Computed values

- H2O2 cleavage of the Al-N bond in AlCl2(H2O)-NHAl(OH)2(H2O), a cluster model of AlN, in aqueous solution, with the O-O bond of H2O2 left intact, 3 further explicit waters, etchant at 1 mol/L, an alternative to the lowest path found, a path on which the metal first binds the new group: PBE0-D3(BJ)/SMD//B3LYP-D4 (remark: this method missed its lab check; the metal has fewer neighbors than in many solids, so may react far more easily than its film; the metal may hold too few waters; ωB97M-V's barriers on metals are below measured ones; forms with a further bridge, which can be much lower, were left out) free energy of activation ΔG_act (25 °C, max. rise from reactants or any prior minimum) 81.2 kJ mol⁻¹
- Ge(OH)F2-GeH3 + HF reaction in water (Ge-Ge cleavage, Ge cluster model), 3 further explicit waters, etchant at 1 mol/L, an alternative to the lowest path found, associative path: PBE0-D3(BJ)/SMD//B3LYP-D4 (remark: this method missed its lab check; ωB97M-V's barriers for Ge and SiGe are far above those from measured etch rates) free energy of activation ΔG_act (25 °C, max. rise from reactants or any prior minimum) 200.8 kJ mol⁻¹